Within the study of a defect (r2SCAN, against HSE06's band edges), interstitial Pd in MgSiAsP [I212121] is found to have a defect formation energy at mid-gap under the most favorable growth conditions of 1.60 eV and an interstitial E_f at E_F = E_g/2 (elemental chemical potential) of 0.70 eV. Ag2HgS2 [C2/m] was studied in r2SCAN+rVV10, where its net magnetic moment μ equals 0.00 Bohr magnetons per atom.